First-principles data

With rVV10, we obtain for orthorhombic C4H9NSe3 [P212121, No. 19] a hole mass (harmonic mean over directions) of 1.289 m_e. Calculations on monoclinic C2H12B2N2 [P21/c, No. 14] with r2SCAN+D4+SOC yield a hole mass (harmonic mean over directions) of 1.989 m_e. Calculations on monoclinic Sr2BiSbO4BrCl [Pm, No. 6] with DFT-r2SCAN yield a hole mass (harmonic mean over directions) of 1.502 m_e. With DFT (LDA), we obtain for CCl3F3Sn [C2/m] a hole mass (harmonic mean over directions) of 2.490 m_e. With r2SCAN+D3(BJ), we obtain for orthorhombic F [Fmmm, No. 69] (at 6 GPa) a hole mass (harmonic mean over directions) of 2.063 m_e. With rev-vdW-DF2, we obtain for orthorhombic CO [Pnma, No. 62] (at 2 GPa) (remark: doubtful) a hole mass (harmonic mean over directions) of 3.562 m_e. Calculations on ZnAl2O4 spinel [Fd-3m, No. 227] (+1.5% shear strain between [001] and [110]) with MGGAC (remark: doubtful) yield a hole mass (harmonic mean over directions) of 0.998 m_e. With GLLB-SC, we obtain for monoclinic HfZrTi2O8 [Cm, No. 8] (-2.4% biaxial strain in the (001) plane, other dimensions held) (remark: doubtful) a hole mass (harmonic mean over directions) of 2.556 m_e. With r2SCAN+rVV10, we obtain for trigonal InSbSSe2 [P3m1, No. 156] a hole mass (harmonic mean over directions) of 0.521 m_e. Calculations on trigonal CaAg2S2 [P-3m1, No. 164] (at 5 GPa) with DFT-PBEsol yield a hole mass (harmonic mean over directions) of 0.374 m_e and a median energy of the optical transitions of 4.979 eV. With rVV10, we obtain for triclinic C32H34N2O2S2 [P-1, No. 2] (at 1.5 GPa) (remark: doubtful: the cell isn't fully relaxed) a hole mass (harmonic mean over directions) of 8.530 m_e. Calculations on tetragonal AuInGeSe4 [I-4, No. 82] (on the lattice of AgInGeSe4) with WC (remark: doubtful: the gap is so narrow that the bands may be inverted) yield a hole mass (harmonic mean over directions) of 0.095 m_e.